{"formula": "Cd1 Ga1 Os2 Zn4", "sg": "R-3m", "xc": "LDA", "formation energy from the elements [eV/atom]": 0.3}
{"formula": "α-BiFeO3", "xc": "LDA", "remark": "doubtful: it includes the strain energy of another functional's geometry", "formation energy from the elements [eV/atom]": -1.5}
{"formula": "Al1 Cu1", "sg": "Cmmm", "expt.": "Al1 Cu1 (C2/m): formation enthalpy = -9.5 kcal/mol, or -0.206 eV/atom (298 K)", "xc": "PET-OMat-S (machine-learned potential)", "formation energy from the elements [eV/atom]": 0.0}
{"formula": "cubic PbTiO3", "sg": "Pm-3m", "case": "starting symmetry: Pmmm", "expt.": "PbTiO3 (P4mm): formation enthalpy = -1195 kJ/mol (298 K)", "xc": "vdW-DF-C09", "formation energy from the elements [eV/atom]": -2.6}
{"formula": "Zn2SeTe", "sg": "P3m1", "xc": "LDA", "formation energy from the elements [eV/atom]": -0.5}
{"formula": "Fe2CoNi", "sg": "P-6m2", "xc": "r2SCAN", "remark": "doubtful: it includes the strain energy of another functional's geometry", "formation energy from the elements [eV/atom]": 0.1}
{"formula": "fluorite-type GeO2", "expt.": "GeO2 (hexagonal, P3121): formation enthalpy = -132.2 kcal/mol (298 K)", "xc": "RPBE", "remark": "doubtful: it includes the strain energy of another functional's geometry", "formation energy from the elements [eV/atom]": -0.7}
{"formula": "C1 P1 Zr2", "sg": "P4/mmm", "xc": "PBEsol", "formation energy from the elements [eV/atom]": -0.9}
{"formula": "P2 Zn3", "sg": "Pn-3m", "expt.": "P2 Zn3 (tetragonal, P42/nmc): formation enthalpy = -159 kJ/mol (298 K)", "xc": "optB86b-vdW", "remark": "doubtful: it includes the strain energy of another functional's geometry", "formation energy from the elements [eV/atom]": 0.0}
{"formula": "ordered InP0.4As0.6", "sg": "R3m", "xc": "MACE-MPA-0+D3(BJ) (machine-learned potential)", "formation energy from the elements [eV/atom]": -0.2}
{"formula": "tetragonal SrSnO3", "xc": "PBE", "formation energy from the elements [eV/atom]": -2.2}
{"formula": "SnZrO3", "sg": "Pm-3m", "xc": "PBEsol", "formation energy from the elements [eV/atom]": -2.4}
{"formula": "ordered ZnS0.6Se0.4", "sg": "R3m", "xc": "PBEsol", "formation energy from the elements [eV/atom]": -0.7}
{"formula": "ordered GaAs0.8Sb0.2", "sg": "R3m", "xc": "PBEsol", "formation energy from the elements [eV/atom]": -0.2}
{"formula": "ordered Hf0.2Ti0.8N", "sg": "I4/m", "xc": "PBE", "formation energy from the elements [eV/atom]": -1.7}
{"formula": "TiWPS", "sg": "P-6m2", "xc": "PET-OMat-S (machine-learned potential)", "formation energy from the elements [eV/atom]": -0.5}
{"formula": "ordered NbS0.5Se1.5", "sg": "P3m1", "xc": "PET-MAD-S 1.6 (machine-learned potential)", "remark": "doubtful: it includes the strain energy of another functional's geometry", "formation energy from the elements [eV/atom]": -1.0}
{"formula": "C1 N3 Ti2 V2", "sg": "Pmm2", "xc": "PBE", "formation energy from the elements [eV/atom]": -1.2}
{"formula": "PtCo3GeSi3", "sg": "R3", "xc": "PET-OMat-S (machine-learned potential)", "formation energy from the elements [eV/atom]": -0.4}
{"formula": "HfZrGe2O8", "sg": "I-4m2", "xc": "WC", "remark": "doubtful: it includes the strain energy of another functional's geometry", "formation energy from the elements [eV/atom]": -2.6}
{"formula": "PtCoAl2", "sg": "P4/mmm", "xc": "PBE", "formation energy from the elements [eV/atom]": -0.8}
{"formula": "Au2 Cl3 I3 K2", "sg": "Fmm2", "xc": "PBE", "formation energy from the elements [eV/atom]": -0.9}
{"formula": "H4 K4 Ni1 Pt1", "sg": "P4/mmm", "xc": "AM05", "remark": "doubtful: it includes the strain energy of another functional's geometry", "formation energy from the elements [eV/atom]": -0.1}
{"formula": "Hf1 O6 Sn1 Sr2", "sg": "Fm-3m", "xc": "r2SCAN+D3(BJ)-ATM", "formation energy from the elements [eV/atom]": -3.1}
{"formula": "Nb1 S7 Se1 W3", "sg": "P3m1", "xc": "PBEsol", "remark": "doubtful: it includes the strain energy of another functional's geometry", "formation energy from the elements [eV/atom]": -0.9}
{"formula": "Sn4SSe3", "sg": "Pm", "xc": "rev-vdW-DF2", "formation energy from the elements [eV/atom]": -0.5}
{"formula": "Re1 S2 Se2 Sn1", "sg": "P3m1", "xc": "LDA", "remark": "doubtful: it includes the strain energy of another functional's geometry", "formation energy from the elements [eV/atom]": -0.2}
{"formula": "Bi2 Fe1 O6 Sc1", "sg": "R3", "xc": "PBE", "formation energy from the elements [eV/atom]": -1.8}
{"formula": "Al1 Bi2 Mn1 O6", "sg": "Amm2", "xc": "PBEsol", "formation energy from the elements [eV/atom]": -1.8}
{"formula": "In2GeHfO7", "sg": "Cm", "xc": "SevenNet-0 (machine-learned potential)", "formation energy from the elements [eV/atom]": -2.1}
{"formula": "In1 Sr2 Tl1 Zn4", "sg": "R-3m", "xc": "PET-OMAD-S (machine-learned potential)", "formation energy from the elements [eV/atom]": -0.2}
{"formula": "Ni1 Pt1 W2", "sg": "Pmmm", "xc": "PET-OMat-S (machine-learned potential)", "formation energy from the elements [eV/atom]": -0.1}